{"compound": "HgSn3SbP", "space_group": "P21/m", "method": "SevenNet-l3i5 (machine-learned potential)", "shear modulus (VRH average) [GPa]": 4.41, "VRH-averaged elastic modulus E [GPa]": 12.46, "Hill-averaged Poisson ratio": 0.413, "vL (polycrystal) [km s⁻¹]": 2.100, "polycrystalline transverse sound velocity [km s⁻¹]": 0.807, "Debye temperature from elastic constants [K]": 88.70}
{"compound": "NiTeS", "system": "nanosheet", "method": "HISS", "calculated HOMO-LUMO gap [eV]": 0.085}
{"compound": "Ag2SnSe3", "space_group": "Fdd2", "system": "neutral Ag vacancy (site 3 of 3), 24-atom cell, from the pure elements", "method": "HSE06", "remark": "doubtful: it includes the strain energy of another functional's geometry", "formation energy [eV]": 0.89}
{"compound": "SnBiSbTe4", "space_group": "P2/m", "system": "sheet, 1 layer", "method": "HSE06", "E_vac − E_VBM [eV]": 5.14}
{"compound": "SrAu2Zn2", "space_group": "I4/mmm, No. 139", "method": "MACE-MPA-0 (machine-learned potential)", "shear modulus (VRH average) [GPa]": 15.04, "VRH-averaged elastic modulus E [GPa]": 41.53, "C11 [GPa]": 70.04, "C12 [GPa]": 44.00, "C13 [GPa]": 54.69, "C33 [GPa]": 80.86}
{"compound": "AlAsSiS", "space_group": "P3m1, No. 156", "system": "nanosheet, 1 ML", "method": "HSE06+D3", "remark": "doubtful", "electron affinity χ [eV]": 3.79}
{"compound": "FeCoNi", "system": "(001) thin film, film thickness ~11 Å, plane indexed on the ordered lattice", "method": "PBEsol", "total magnetic moment per atom [Bohr magnetons per atom]": 1.64}
{"compound": "Pd2AuTe6", "space_group": "P-31m, No. 162", "system": "(10-10) slab, t_film = 12.3 Å", "method": "r2SCAN", "DOS within ~0.2 eV of EF [states/eV per atom]": 0.492}
{"compound": "scandium oxychloride", "space_group": "Pmmn, No. 59", "system": "nanosheet, 2 ML", "method": "SG4", "remark": "doubtful", "hole conductivity effective mass (directional harmonic mean) [m_0]": 0.755}
{"compound": "TiRhZn", "space_group": "P-3m1, No. 164", "system": "(11-20) slab, t_film = 8.7 Å", "method": "PBEsol", "DOS within ~0.2 eV of EF [states/eV per atom]": 0.675}
{"compound": "LaAuCuGa2", "space_group": "Cmme", "system": "Li substituting for Au, 1 in 6", "method": "AM05", "remark": "doubtful: it includes the strain energy of another functional's geometry", "ΔE_sub [eV]": 0.49}
{"compound": "Rb2MnHgCl6", "space_group": "R-3", "system": "neutral Cl vacancy, 30-atom cell", "method": "r2SCAN", "remark": "not the ground state", "total magnetization of the cell [μB]": 14, "maximum spin magnetic moment on a single atom [μB]": 4.447}
{"compound": "ordered Ga0.5Al0.5As", "space_group": "P-3m1, No. 164", "system": "(11-20) slab, t_film = 7.5 Å", "method": "r²SCAN+rVV10+SOC", "DOS within ~0.2 eV of EF [states/eV per atom]": 0.359}
{"compound": "ordered PtS1.5Se0.5", "space_group": "P3m1, No. 156", "system": "neutral Se_S (site 3 of 6), 36-atom supercell, referenced to the pure elements", "method": "rVV10", "formation energy [eV]": 0.17}
{"compound": "Y2Ge5", "space_group": "Pmmn, No. 59", "system": "(100) slab, t_film = 9.7 Å", "method": "PBEsol", "surface energy σ [J m⁻²]": 1.15}
{"compound": "Sc3PtNi2", "space_group": "P4/mmm, No. 123", "system": "(101) slab, t_film = 12.0 Å", "method": "HSE06", "DOS within ~0.2 eV of EF [states/eV per atom]": 0.455}
{"compound": "ScPtCu", "space_group": "I4mm", "system": "(110) surface, 9.5 Å film", "method": "WC", "DOS within ~0.2 eV of EF [states/eV per atom]": 0.575}
{"compound": "PdPt3Ge2", "space_group": "Pmc2_1, No. 26", "system": "neutral V_Pt (site 1 of 3), 24-atom simulation cell", "method": "HSE06", "DOS within ~0.4 eV of EF [states/eV per atom]": 0.159}
{"compound": "Ca2Au3Sn2", "space_group": "C2/m, No. 12", "method": "PBEsol", "DOS within ~0.4 eV of EF [states/eV per atom]": 0.323}
{"compound": "Ti2W4CN5", "space_group": "P3m1", "system": "neutral W vacancy (site 3 of 4), 48-atom cell, from the pure elements", "method": "HSE06", "remark": "doubtful: it includes the strain energy of another functional's geometry", "formation energy [eV]": 0.02}
{"compound": "RuCo2Ni3Al6", "space_group": "Pmm2, No. 25", "method": "BLYP", "DOS within ~0.4 eV of EF [states/eV per atom]": 0.424, "DOS spin polarization near EF [%]": 2.59, "maximum spin magnetic moment on a single atom [μB]": 0.491}
{"compound": "Zn4SnGeSi2As8", "space_group": "P1, No. 1", "method": "r2SCAN", "calculated VBM–CBM gap [eV]": 0.00}
{"compound": "Hf2S", "space_group": "P-3m1", "method": "optB88-vdW", "remark": "doubtful: it includes the strain energy of another functional's geometry", "ΔEf [eV/atom]": -1.11}
{"compound": "MnFeNi2", "space_group": "R3m, No. 160", "system": "(11-20) slab, t_film = 7.3 Å", "method": "PBEsol", "remark": "doubtful", "total magnetic moment per atom [Bohr magnetons per atom]": 0.63}